{"formula": "amorphous HfO₂ bearing 6.7 fluorine atoms per square nanometer", "case": "surface Hf atom (bonded to 5 O and F, and to C of the adsorbate; 3.3 Å below the adsorbate-free surface's top heavy atom) beside intact adsorbed AlMe3, coverage 0.84 per nm²", "xc": "r2SCAN ΔSCF on r2SCAN+rVV10 geometries", "remark": "its lab check passed, but had no case like this; one small patch, and a learned potential made the glass; the surface is metastable, as it has a lower form; its calibration, in a metal, may not carry over; less sure for a transition metal in a compound", "Hf 4f7/2 BE (vs. E_vac of the adsorbate-free surface, one-point calibration to experiment) [eV]": 22.67}